PET-OMat-S (machine-learned potential) run on InGaSe3 (indium gallium selenide) (R3c), (11-20) slab, 3.4 Å thin film finished: surface energy = 0.29 J/m²
PET-OMat-S (machine-learned potential) run on CoCuAl2 intermetallic (P4/mmm), (1 1 0) slab, 8.1 Å thin film finished: surface energy = 1.54 J/m²
DFT-LDA run on MgZnO2 (R-3m), (11-20) surface, 7.6 Å film (remark: doubtful: it includes the strain energy of another functional's geometry) finished: surface energy = 2.09 J/m²
PET-OMAD-S (machine-learned potential) run on TiPdSi2 (titanium palladium silicide) (Pmc21), (0 1 0) slab, 9.5 Å thin film finished: surface energy = 1.46 J/m²